4H-SiC in P63mc, Be on Si's site next to interstitial O, 4H polytype, charge -1, Cs symmetry, atom: the defect's O, with 1 C, 1 Si and 1 Be as neighbours
functional: r2SCAN
largest principal self-force constant with all other atoms frozen: 49.4 eV/Å²
self-force constant along the middle principal axis with the rest of the lattice frozen: 22.4 eV/Å²
smallest eigenvalue of the on-site force-constant matrix with all other atoms held fixed: 6.04 eV/Å²

OsSi (osmium monosilicide) in Pm3̄m, cubic, freestanding [100]-oriented nanowire, 0.81 nm in diameter,, 12 atoms per unit cell, composition Os₆Si₆, T = 300 K, transport along the wire axis
functional: PBEsol + non-self-consistent spin-orbit coupling on rescaled r2SCAN geometries
remark: not checked against measurements; functionals differ widely on its moments; its moments gain little, and may vanish with more k-points
ballistic Landauer conductance: 3.96 G₀
ballistic conductance normalised to cross-sectional area: 0.592 ×10¹⁵ S/m²
ballistic conductance per area normalized to the bulk value: 1.67
fraction of bulk conductivity at the same constant scattering time: 0.548

dissociation of adsorbed MoOCl₄ into adsorbed MoOCl₃ and Cl on H-covered, Si-terminated tetragonal MoSi₂(112) (7.3 H nm⁻²), in-plane cell area 1.24 nm²
functional: rev-vdW-DF2
remark: the saddle has no imaginary mode on a rigid slab; the surface itself rearranges; the layer rearranges into a higher form than its reference, and a lower one may exist
breaking Mo-Cl bond distance at the TS: 3.37 Å
net Bader charge of the adsorbate at the transition state: -1.69 e
ZPE correction to the forward barrier: -0.01 eV

N dangling bond backed by two Si in which Se replaces the N, close to the interface of Si₃N₄ and the polar faces of Al₀.₂₅Ga₀.₇₅N, interface 2, Al₀.₂₅Ga₀.₇₅N (0001̄) (N face)/amorphous Si₃N₄, d = 1.8 Å into the Si₃N₄
functional: HSE06
remark: one site in one model; shallow levels aren't counted
thermodynamically stable charge state for E_F at the Al₀.₂₅Ga₀.₇₅N valence band maximum: 2 e
equilibrium charge state with E_F at the conduction band edge of Al₀.₂₅Ga₀.₇₅N: 0.00 e

Rh(100) with adsorbed cyclo-CH₂CH₂CH₂CH₂CH₂
functional: r2SCAN+rVV10//rev-vdW-DF2
remark: the same calculation in rev-vdW-DF2 missed its lab check on binding energies
harmonic ΔG_ads at 200 °C, 10 Pa: 0.30 eV
harmonic ΔG_ads at 300 °C, 10 Pa: 0.54 eV
harmonic ΔG_ads at 400 °C, 10 Pa: 0.78 eV

aqueous Mo-O scission with H₂PO₄⁻ as the etching species (MoO₂(OH)-OMoO₂OH cluster for MoO₃), 3 addl. explicit H2O, 1 M etchant, alt. path (not lowest found), ligand association at the metal first
functional: ωB97M-V/C-PCM//B3LYP-D4
remark: this method missed its lab check; the vibrations don't confirm a saddle; the metal has fewer neighbors than in many solids, so may react far more easily than its film; the metal may hold too few waters; ωB97M-V's barriers on metals are below measured ones; forms with a further bridge, which can be much lower, were left out
ΔG‡(25 °C, largest rise from reactants or any earlier minimum): 39.9 kJ mol⁻¹

AlEt3 adsorbed on fluorinated bixbyite Y2O3(111), with 3.1 bridging F per nm², adsorbed without dissociation, 0.52/nm²
functional: rev-vdW-DF2//r2SCAN+rVV10
remark: not checked against measurements; counts from the monomer, though the vapour can be largely dimers
E_slab+ads − E_slab − E_ads,free: -2.27 eV

fivefold site on the (100) surface of ScF₃, ligand transfer F* + SOCl2 → Cl* + SOFCl, which hands Cl to a top Sc atom (originally bonded to 5 F), surface area of 1.62 nm² per cell
functional: RPBE//r2SCAN+rVV10
remark: not checked against measurements
ΔE_ads before reaction (negative if bound): -0.34 eV
reaction energy from the separated reactants to the separated products: 0.34 eV
final-state energy before desorption, relative to the separated reactants: 0.72 eV
desorption energy (E_des) of the gas-phase product: -0.38 eV

amorphous In-Zn oxide (In:Zn = 1:2), Zn atom (bonded to 4 O; 3.81 Å from the defect) at an O vacancy (charge +2; the missing O was bonded to 2 In and 2 Zn; nearest metals Zn at 2.3 Å, Zn at 2.3 Å, In at 2.7 Å, In at 3.0 Å and Zn at 3.0 Å)
functional: r2SCAN
remark: such values missed their lab check; a learned potential made the glass
⁶⁷Zn NMR quadrupolar coupling parameter C_Q: 20.8 MHz
EFG asymmetry parameter η: 0.55

wurtzite GaN in P63mc, Mn on Ga's site next to S on N's site, charge 0, spin 5/2, about Cs symmetry, nucleus: Ga with 4 N at 1.91 to 1.96 Å, 3.22 Å from the atom with the most spin, mean of 2 alike
functional: r2SCAN on HSE06 geometries
nuclear quadrupole coupling constant (NQCC) of gallium-69: -9.31 MHz
spin density integrated over the atom's Voronoi cell: 0.009 electrons

gaseous P(OEt)2, name: diethoxophosphorus
functional: binary-encounter-Bethe (BEB) theory on G0W0 levels//ωB97X-D3(BJ)
remark: not checked against measurements
electron energy at the peak of the ionisation cross section: 76 eV

aqueous Ga-N scission with HF₂⁻ as the etching species (Ga(OH)F(H₂O)-NHGa(OH)₂(H₂O) cluster for GaN), pathway with the entering group first bound to the metal, at 1 M etchant with 3 more explicit waters
functional: ωB97M-V/C-PCM//B3LYP-D4
remark: this method missed its lab check; the metal has fewer neighbors than in many solids, so may react far more easily than its film; the metal may hold too few waters; ωB97M-V's barriers on metals are below measured ones; forms with a further bridge, which can be much lower, were left out
ΔG‡(25 °C, largest rise from reactants or any earlier minimum): 65.0 kJ mol⁻¹
log10 of the pseudo-first-order Eyring rate constant per bond in s⁻¹ at 25 °C and 1 mol/L etchant: 1.4

amorphous phase of In-Ga-Zn-O with 1:3:2 cation stoichiometry, O atom (bonded to 1 In, 1 Ga and 2 Zn at 1.83 to 2.22 Å), melt-quench model no. 6, without defects
functional: r2SCAN with semicore states
remark: such values missed their lab check; a learned potential made the glass
¹⁷O quadrupolar coupling constant C_Q: -4.22 MHz

Si(100)-(2×1), with one H on each dimer atom, reaction Si-H* + AlH3(NMe3) → Si-AlH2(NMe3)* + H2 (ligand exchange on a hydrogen-ended surface), 1.18 nm² cell
functional: transition-state theory on rev-vdW-DF2//r2SCAN+rVV10
remark: not checked against measurements
common logarithm of the rate coefficient in s⁻¹ for reaction from the adsorbed state at T = 100 °C: -2.3
common logarithm of the rate coefficient in s⁻¹ for reaction from the adsorbed state at T = 200 °C: 0.9
common logarithm of the rate coefficient in s⁻¹ for reaction from the adsorbed state at T = 300 °C: 3.0
common logarithm of the rate coefficient in s⁻¹ for reaction from the adsorbed state at T = 400 °C: 4.5

bare InSb(110), neutral Ga atom on In's site, A = 1.80 nm² per surface cell
functional: rev-vdW-DF2//r2SCAN+rVV10
remark: r2SCAN+rVV10 missed its lab check
E_seg(6→surface), negative = favourable: 0.07 eV
subsurface segregation energy from layer 6 to layer 2, negative if favored: 0.02 eV
energy change on moving the atom from the sixth layer to the third layer: -0.02 eV
E_seg(6→4), negative = favourable: 0.00 eV

GaAs (gallium arsenide) in F4̄3m, cubic, O_As at the Ga core of the perfect 60° dislocation, Burgers vector 1/2⟨110⟩, line along ⟨110⟩, glide plane (111), core structure: glide set, with a 5/7 ring and a single period, one defect per 16.0 Å of line
functional: HSE06 on r2SCAN geometries
remark: the same calculation in r2SCAN missed its lab check in Si; includes the potential of a charged line, which depends on the cell
defect–dislocation interaction energy, attraction counted as positive, Fermi energy 0.17 eV above the valence band edge: 1.01 eV
defect–dislocation interaction energy, attraction counted as positive, Fermi energy 1.08 eV above the valence band edge: 2.10 eV